{"compound": "La3Ru2", "space_group": "R-3c", "method": "MS1", "density of states within about 0.4 eV of the Fermi level [states/eV per atom]": 0.622}
{"compound": "MgVO₃(110) surface", "space_group": "No. 63", "system": "18.6 Å thick film", "method": "LDA", "remark": "doubtful: it includes the strain energy of another functional's geometry", "surface energy [J/m2]": 1.47}
{"compound": "BaSr2CrF8", "space_group": "P-1", "system": "neutral Cu interstitial, 36-atom cell", "method": "PBEsol+DMFT", "largest lasting moment of a d shell in the paramagnet [μB]": 3.935, "largest instantaneous moment of a d shell [μB]": 3.961}
{"compound": "Sc5Ag4Zn", "space_group": "P4/mmm", "system": "(110) surface, 4.8 Å film", "method": "GGA-PBEsol", "density of states within about 0.2 eV of the Fermi level [states/eV per atom]": 1.375}